Simulation summary

Task: estimate the r2SCAN+U result for Rb$_{2}$Pu$_{2}$O$_{5}$ (P4/mmm).
Answer: volume per atom 19 Å³ per atom

Task: estimate the r2SCAN meta-GGA result for Sr$_{3}$Rh$_{3}$P (C2/m).
Answer: CIELAB lightness L* 74, a* (CIELAB colour) -2, CIELAB b* 0.00 and C*$_{ab}$ 2

Q: What does r2SCAN+rVV10 give for RbMnPaSe$_{3}$ (Cmcm)?
A: The unsigned on-site spin magnetic moment (Mn, w/ SOC) is 3.82 μ_B, the unsigned on-site spin magnetic moment (Pa, w/ SOC) is 0.93 μ_B and the total spin magnetization with SOC is 3.07 μB per formula unit.

Task: estimate the r2SCAN meta-GGA result for CeCo₂Si₂ (I4/mmm, tetragonal).
Answer: n(Si 3p) per atom summed over filled states 2.9 and band center ε_3p − E$_{F}$ of occupied Si states -3.26 eV

Q: What does r2SCAN+rVV10 give for LaYSb (P4/nmm)?
A: The volume-normalized absorption cross section of a small nanosphere in water (400–700 nm) is 14 μm²/μm³ and the volume-normalized absorption cross section of a small nanosphere in water (700–1350 nm) is 7.7 μm²/μm³.

Task: estimate the HSE06 hybrid DFT result for Ce4N2Se3 (C2/c).
Answer: computed E$_{gap}$ 1.6 eV

Task: estimate the r2SCAN meta-GGA result for SrAuScSe$_{3}$ (C2/m).
Answer: unsigned quadrupole coupling constant (QCC) of Sc 8.24 MHz and highest NQR transition frequency for Sc 1.75 MHz

Task: estimate the r2SCAN meta-GGA result for LaPtAg$_{2}$ (Cmcm).
Answer: bulk modulus B$_{0}$ 93 GPa

Task: estimate the HSE06 hybrid DFT result for SrIn(PO4)2 (C2/m).
Answer: max abs(m) in O atomic spheres 0.15 μ_B

Q: What does r2SCAN meta-GGA give for Na₄Y₃US₈ (R-3m, rhombohedral)?
A: The unsigned on-site spin magnetic moment (U, w/ SOC) is 2.38 μ_B.

Q: What does r2SCAN meta-GGA give for Mg$_{6}$Ga$_{5}$ (C2/m)?
A: The volume-normalized absorption cross section of a small nanosphere in water (400–700 nm) is 7.2 μm²/μm³ and the volume-normalized absorption cross section of a small nanosphere in water (700–1350 nm) is 2.2 μm²/μm³.

Q: What does r2SCAN+U give for Na2SrMnV2O8 (P21/c)?
A: The shear modulus is 37.1 GPa, the elastic modulus is 95.1 GPa, the Poisson's ratio ν is 0.28, the D$_{calc}$ is 3.78 g/cm3, the incompressibility K is 71.3 GPa and the A^U is 0.15.